orthorhombic Fe2Pt in #65; DFT-r2SCAN; shear modulus μ: 56 GPa; E: 153 GPa
orthorhombic CsCuHfSe3 in #63, (001) facet; DFT-r2SCAN; surface energy per unit area: 0.38 J/m²
KGdHfO4 in Pnma; DFT-r2SCAN; shear modulus μ: 60 GPa; E: 151 GPa
monoclinic Zr5O2N5 in #12; DFT-r2SCAN; net spin moment: 0.00 Bohr magnetons per atom